Calculations on the reaction Ru(acac)2(CO)2* + H* → Ru(acac)(CO)2* + Hacac* on Ru(10-11) (Hacac: acetylacetone (enol), acac: acetylacetonate) with rev-vdW-DF2 (remark: this method missed its lab check; the path may rise further; the barrier may be far too high, as the path may not begin at the reactant's lowest pose; only an estimate, as no saddle converged) yield an ETS − EIS, with the reactants adsorbed separately as the initial state of 1.71 eV.